{"formula": "bond scission of adsorbed CHCHCHC that gives CCHCHC* and H* on ruthenium (101̄1)", "xc": "harmonic transition-state theory on rev-vdW-DF2", "remark": "this method missed its lab check on barriers", "log10(k_f/s⁻¹) at 200 °C": 9.6, "log10(k_f/s⁻¹) at 300 °C": 10.3, "log10(k_f/s⁻¹) at 400 °C": 10.8, "lg(k_rev/s⁻¹) at 300 °C, site-normalised, unit coverages": 5.7}
{"formula": "cyclo[CCHCHCHCH]* + * → cyclo[CCCHCHCH]* + H* over Mo(111)", "xc": "harmonic transition-state theory on r2SCAN+rVV10//rev-vdW-DF2", "remark": "the same calculation in rev-vdW-DF2 missed its lab check on barriers", "log10(k_f/s⁻¹) at 200 °C": 10.9, "log10(k_f/s⁻¹) at 300 °C": 11.2, "log10(k_f/s⁻¹) at 400 °C": 11.5, "lg(k_rev/s⁻¹) at 300 °C, site-normalised, unit coverages": 2.5}
{"formula": "the reaction Rh(acac)(cod)* + O* → Rh(cyclo[CCH2CH2CHCHCH2CH2CH])(acac)* + OH* on Rh(211)", "case": "acac: acetylacetonate, cod: 1,5-cyclooctadiene", "xc": "harmonic transition-state theory on r2SCAN+rVV10//rev-vdW-DF2", "remark": "the same calculation in rev-vdW-DF2 missed its lab check on barriers; the slab's lower magnetic state isn't used", "lg(k_f/s⁻¹) at 200 °C, site-normalised, unit coverages": 2.1, "lg(k_f/s⁻¹) at 300 °C, site-normalised, unit coverages": 4.1, "lg(k_f/s⁻¹) at 400 °C, site-normalised, unit coverages": 5.5, "lg(k_rev/s⁻¹) at 300 °C, site-normalised, unit coverages": -8.2}